Computed values

tetragonal Pt4IrMg5 in P4/mmm, No. 123, neutral point defect Mg_Pt (next to 8 Mg and 6 Pt), 40-atom cell / HSE03 / D(E) averaged from about 0.4 eV below to about 0.4 eV above EF 0.282 states/eV per atom
Nb2Mo4IrRh in Pm / DFT (r2SCAN) / D(E) averaged from about 0.4 eV below to about 0.4 eV above EF 1.001 states/eV per atom / E_mix (ref. NbMo2Ir and NbMo2Rh, both Ama2) -1.731 meV atom⁻¹
Pd13Te3 in Fd-3m, Cu substituting for Pd (next to 1 Te), 1 in 26 / vdW-DF2 / D(E) averaged from about 0.4 eV below to about 0.4 eV above EF 0.592 states/eV per atom
rutile VO2 / GAM / D(E) averaged from about 0.4 eV below to about 0.4 eV above EF 0.537 states/eV per atom / spin polarization near the Fermi level 98.68 % / maximum local spin moment 1.165 μB
tetragonal Al5GaAg in P4/mmm, No. 123 / hybrid DFT (HSE06) / D(E) averaged from about 0.4 eV below to about 0.4 eV above EF 0.341 states/eV per atom
triclinic Al7Cu in P1, No. 1, neutral point defect Va_Al (next to 10 Al and 2 Cu), 32-atom cell / TM / D(E) averaged from about 0.4 eV below to about 0.4 eV above EF 0.361 states/eV per atom
rhombohedral AgBa6N in R-3, No. 148, neutral point defect C_i, 32-atom cell / DFT (PBEsol) / D(E) averaged from about 0.4 eV below to about 0.4 eV above EF 1.129 states/eV per atom
rhombohedral Fe9W2Hf in R-3m, No. 166, neutral point defect Va_Fe (6-fold site), 36-atom cell / DFT (PBEsol) / D(E) averaged from about 0.4 eV below to about 0.4 eV above EF 1.248 states/eV per atom / spin polarization near the Fermi level -3.53 % / total magnetic moment per cell 26.82 μB / maximum local spin moment 1.824 μB
hexagonal Al3PdTa2 in P63/mmc, No. 194, neutral point defect Al_Pd, 36-atom cell / hybrid DFT (HSE06) / D(E) averaged from about 0.4 eV below to about 0.4 eV above EF 0.261 states/eV per atom
tetragonal Al3Co3Ta2 in P-4m2, No. 115, point defect Pt_Co (next to 4 Al, 4 Co and 4 Ta), 1 in 12 / hybrid DFT (HSE06) (remark: doubtful: the cell isn't fully relaxed) / D(E) averaged from about 0.4 eV below to about 0.4 eV above EF 0.298 states/eV per atom / spin polarization near the Fermi level -4.58 % / total magnetic moment per cell 24.41 μB / maximum local spin moment 2.274 μB
rhombohedral Mo7Nb in R-3m, No. 166 / DFT (PBEsol) / D(E) averaged from about 0.4 eV below to about 0.4 eV above EF 0.552 states/eV per atom
A15 V3Ge in Pm-3n, No. 223, point defect Cd_Ge, 1 in 8 / hybrid DFT (HSE06) / D(E) averaged from about 0.4 eV below to about 0.4 eV above EF 0.781 states/eV per atom
monoclinic Zr5C4N in C2/m, No. 12, neutral point defect Va_Zr (site 3 of 3), 30-atom cell / r2SCAN+D3(BJ) / D(E) averaged from about 0.4 eV below to about 0.4 eV above EF 0.259 states/eV per atom
triclinic Ga3CdPd8 in P1, No. 1 / DFT (PBEsol) / D(E) averaged from about 0.4 eV below to about 0.4 eV above EF 0.319 states/eV per atom / E_mix (ref. Pd2Cd and Pd2Ga, both C2/m) 0.780 meV atom⁻¹
trigonal BiSn3Cu2Au2 in P3m1, No. 156 / hybrid DFT (HSE06) / D(E) averaged from about 0.4 eV below to about 0.4 eV above EF 0.365 states/eV per atom
L12 Ru3Nb, point defect Hf_Ru, 1 in 24 / WC / D(E) averaged from about 0.4 eV below to about 0.4 eV above EF 1.078 states/eV per atom
trigonal Pt3SeS3Te2 in P3m1, No. 156, neutral point defect S_i, 36-atom cell / r2SCAN+D3(BJ) / D(E) averaged from about 0.4 eV below to about 0.4 eV above EF 0.295 states/eV per atom
A15 SnV3, point defect Rh_Sn, 12.5% Rh / DFT (r2SCAN) / D(E) averaged from about 0.4 eV below to about 0.4 eV above EF 1.163 states/eV per atom
tetragonal ZnRu2Cr in P4/mmm, No. 123, neutral point defect O_i, 32-atom cell / DFT (PBEsol) / D(E) averaged from about 0.4 eV below to about 0.4 eV above EF 0.813 states/eV per atom
tetragonal Al4AuPt in P4/mmm, No. 123, neutral point defect Va_Au, 24-atom cell / SCAN / D(E) averaged from about 0.4 eV below to about 0.4 eV above EF 0.381 states/eV per atom
AgAl5 in P4/mmm, neutral H interstitial, 24-atom cell / DFT (LDA) (remark: doubtful) / D(E) averaged from about 0.4 eV below to about 0.4 eV above EF 0.340 states/eV per atom
trigonal GaBa6Sb2 in P31m, No. 157, neutral point defect O_i, 27-atom cell / hybrid DFT (HSE06) / D(E) averaged from about 0.4 eV below to about 0.4 eV above EF 0.540 states/eV per atom
trigonal MoTiSiC3 in P3m1, No. 156, neutral point defect Va_C (site 2 of 6), 48-atom cell / HSE12s / D(E) averaged from about 0.4 eV below to about 0.4 eV above EF 0.137 states/eV per atom
tetragonal FeKAs in P4/nmm, No. 129, point defect Co_Fe, 1 in 8 / DFT (PBEsol) / D(E) averaged from about 0.4 eV below to about 0.4 eV above EF 0.839 states/eV per atom
tetragonal NiV7 in I4/mmm, No. 139 / DFT (r2SCAN) / D(E) averaged from about 0.4 eV below to about 0.4 eV above EF 1.080 states/eV per atom
cubic AlCuGe in F-43m, No. 216, neutral point defect Al_i, 24-atom cell / DFT (PBEsol) / D(E) averaged from about 0.4 eV below to about 0.4 eV above EF 0.282 states/eV per atom
tetragonal Sn2GaAg in P4/mmm, No. 123, point defect Ge_Sn, 5% Ge / TM (remark: doubtful) / D(E) averaged from about 0.4 eV below to about 0.4 eV above EF 0.370 states/eV per atom
rhombohedral BiLa2Te in R-3m, No. 166, point defect Br_Te, 1 in 7 / DFT (r2SCAN) / D(E) averaged from about 0.4 eV below to about 0.4 eV above EF 0.508 states/eV per atom
MgLa4Co in F-43m / OFR2 / D(E) averaged from about 0.4 eV below to about 0.4 eV above EF 1.151 states/eV per atom
trigonal Al3Co2RhHf3 in P31m, No. 157 / DFT (PBEsol) / D(E) averaged from about 0.4 eV below to about 0.4 eV above EF 0.664 states/eV per atom
tetragonal ZnPt9Hf2 in P4/mmm, No. 123, point defect Zr_Hf, 1 in 8 / DFT (r2SCAN) / D(E) averaged from about 0.4 eV below to about 0.4 eV above EF 0.497 states/eV per atom
Pt7Ag5 in P2/m / r2SCAN+SOC / D(E) averaged from about 0.4 eV below to about 0.4 eV above EF 0.766 states/eV per atom